DFT results

Task: estimate the DFT-PBEsol result for Co1 Fe1 Ni1 (P3m1) (at the lattice parameters of RuCoNi).
Answer: DOS near E$_F$ (about ±0.2 eV) 1.198 states/eV per atom, degree of spin polarisation around E$_F$ -72.62 % and highest spin moment of any atom 2.626 μB

Task: estimate the DFT-PBEsol result for WRu (Pm-3m) (on the lattice of TiRu).
Answer: highest spin moment of any atom 0.294 μB

Q: What does PBEsol+DMFT give for V2Mn4GeSi (P4/mmm) (P4/mmm order with 33% unlike pairs)?
A: The calculated energy band gap is 0.00 eV.

Q: What does DFT-r2SCAN give for In5 Lu3 (Cmmm)?
A: The volume per atom is 24.2 A^3/atom.

Task: estimate the DFT-PBEsol result for Au1 O3 Pr1 (R-3c).
Answer: crystallographic density D$_x$ 9.623 g/cm^3, average nearest-neighbor distance ⟨d$_{NN}$⟩ 2.176 Å, lattice constant a 5.944 Å, unit-cell edge length c 13.06 Å and Au-site bond length averaged over the 6 nearest neighbours 2.163 Å

Q: What does r2SCAN+D3(BJ)-ATM give for C$_8$H$_8$O$_2$Te$_2$ (P-1) (ε$_{biax}$ = +0.5% in the (001) plane)?
A: The strain-induced change in total energy is 0.041 meV per atom and the mean in-plane stress σ$_∥$ (positive = tensile) is 0.110 GPa.

Q: What does BEEF-vdW give for Fe1 Mn6 W1 (Amm2) (remark: doubtful)?
A: The DOS near E$_F$ (about ±0.2 eV) is 1.273 states/eV per atom, the degree of spin polarisation around E$_F$ is -5.78 % and the highest spin moment of any atom is 2.064 μB.

Task: estimate the PBEsol+SOC result for Hf2 W7 (P-3m1).
Answer: calculated energy band gap 0.00 eV

Q: What does rVV10 give for O (P4$_2$/mnm)?
A: The m$_e$* is 1.65 m0.

Task: estimate the PET-MAD-S 1.6 (machine-learned potential) result for As1 Bi2 Li4 P1 Sr4 (P-6m2).
Answer: bulk modulus B$_0$ 36 GPa

Q: What does DFT-r2SCAN give for Cr8 Ni1 (I4/mmm)?
A: The crystallographic density D$_x$ is 7.751 g/cm^3, the average nearest-neighbor distance ⟨d$_{NN}$⟩ is 2.415 Å, the lattice constant a is 8.443 Å, the unit-cell edge length c is 2.853 Å and the average first-shell bond length around the Cr site is 2.546 Å.

Q: What does DFT-r2SCAN give for O4 Sc1 Y1 (Cm) (ε$_{biax}$ = +1% in the (001) plane)?
A: The volume per atom is 11.9 A^3/atom.

Task: estimate the DFT (LDA) result for H4 La2 Se1 (R-3m) (remark: doubtful: it includes the strain energy of another functional's geometry).
Answer: E$_{form}$ -1.13 eV atom⁻¹

Q: What does OFR2 give for Cr1 Ti1 V1 (Imma)?
A: The calculated energy band gap is 0.00 eV.

Task: estimate the WC result for Cu1 S1 (F-43m).
Answer: DOS near E$_F$ (about ±0.2 eV) 0.814 states/eV per atom and average electron speed at the Fermi level 4.983 10⁵ m/s

Q: What does DFT-r2SCAN give for Al1 La1 O6 Sc1 Y1 (R3) (remark: doubtful)?
A: The m$_e$* is 2.02 m0.

Q: What does DFT-r2SCAN give for Al2 B2 N1 P3 (P3m1)?
A: The volume per atom is 13.5 A^3/atom.

Q: What does DFT-HSE06 give for Cs1 F6 K1 Te1 (P312) (under +2.4% shear between [0001] and [11-20])?
A: The calculated E$_g$ (direct) is 5.419 eV, the median energy of optical excitations is 12.04 eV, the strain-induced change in total energy is 0.133 meV per atom and the stress in shear is 0.125 GPa.

Task: estimate the DFT-PBEsol result for Ga2 La1 Mg1 Ni2 (P-3m1) (ε$_{biax}$ = +1.6% in the (0001) plane).
Answer: volume per atom 17.9 A^3/atom

Q: What does rev-vdW-DF2 give for Bi1 Se2 (C2/m)?
A: The volume per atom is 27.7 A^3/atom.

Q: What does DFT-PBEsol give for D019 WCo3 (P63/mmc) (spins ferromagnetic)?
A: The total magnetic moment per atom is 0.19 μB per atom.

Q: What does DFT-PBEsol give for CrInO4 (P-3m1)?
A: The volume per atom is 16.1 A^3/atom.

Task: estimate the HLE17 result for Br4 Fe1 Na2 (Cmmm) (uud state).
Answer: highest spin moment of any atom 3.548 μB

Q: What does LAK give for Al3 Ta1 Ti2 (Cmmm)?
A: The DOS near E$_F$ (about ±0.2 eV) is 0.570 states/eV per atom.